First-principles data

According to r²SCAN+rVV10, bis(ethylcyclopentadienyl)ruthenium adsorbed on a full inhibitor layer of (dimethylamino)dimethyl(octyl)silane (bound by SiMe2(nOct)(NMe2) → SiC12H28N* + ½ H2; 1.1 per nm²), less one molecule per cell, on clean TiN(100) (slab cell with a surface area of 1.78 nm²) (remark: its electronic state is in doubt) has a shortest adsorbate–surface C–Ti distance (C of the adsorbate, Ti of the surface) of 2.97 Å, a height of the precursor's Ru relative to the undisturbed layer's topmost non-H atom of -0.3 Å and a Q_Bader(adsorbate) of -0.06 e.